{"compound": "monoclinic NiHf2S4", "space_group": "Cm", "system": "p-type carriers", "method": "r2SCAN + SOC", "remark": "The undoped crystal's own electrons and holes change the coefficient by 10 μV/K or more up to 10¹⁸ per cm³ at 300 K, up to 10¹⁹ at 600 K and up to 10²⁰ at 900 K, and the second set's often at heavier doping and lower temperature too. Those values, of which some even have their sign reversed, hang on the gap, and on giving electrons and holes the same relaxation time. r2SCAN usually makes a gap too narrow. HSE06 gives these bands a gap of 0.88 eV", "maximum PF/τ at 300 K [×10¹⁰ W/(m K² s)]": 5.0, "maximum PF/τ at 600 K [×10¹⁰ W/(m K² s)]": 18, "maximum PF/τ at 900 K [×10¹⁰ W/(m K² s)]": 32}
{"compound": "cubic Mg6TiO8", "space_group": "Fm-3m", "system": "p-type carriers", "method": "r2SCAN + SOC", "maximum PF/τ at 300 K [×10¹⁰ W/(m K² s)]": 34, "maximum PF/τ at 600 K [×10¹⁰ W/(m K² s)]": 51, "maximum PF/τ at 900 K [×10¹⁰ W/(m K² s)]": 56}
{"compound": "tetragonal LaAlGe", "space_group": "I41md", "system": "p-type carriers", "method": "HSE06 + SOC", "maximum PF/τ at 300 K [×10¹⁰ W/(m K² s)]": 23, "maximum PF/τ at 600 K [×10¹⁰ W/(m K² s)]": 52, "maximum PF/τ at 900 K [×10¹⁰ W/(m K² s)]": 58}
{"compound": "BiRhS", "space_group": "P213", "system": "electrons", "method": "r2SCAN + SOC", "remark": "The undoped crystal's own electrons and holes change the coefficient by 10 μV/K or more up to 10¹⁹ per cm³ at 600 K and up to 10²⁰ at 900 K, and the second set's often at heavier doping and lower temperature too. Those values, of which some even have their sign reversed, hang on the gap, and on giving electrons and holes the same relaxation time. r2SCAN usually makes a gap too narrow. HSE06 gives these bands a gap of 0.74 eV", "maximum PF/τ at 300 K [×10¹⁰ W/(m K² s)]": 25, "maximum PF/τ at 600 K [×10¹⁰ W/(m K² s)]": 62, "maximum PF/τ at 900 K [×10¹⁰ W/(m K² s)]": 85}